Calculated properties

1. TiLu$_2$O$_5$ (No. 62), ion: O, by: vacancy, directions: 1: a learned potential (on structures that it relaxed and DFT didn't) migration barrier for O by vacancies along the easiest path, by a learned potential 0.31 eV
2. CsNdNb2O7 (Pmc21), ion: O, by: vacancy, directions: 1: a learned potential (on structures that it relaxed and DFT didn't) migration barrier for O by vacancies along the easiest path, by a learned potential 1.04 eV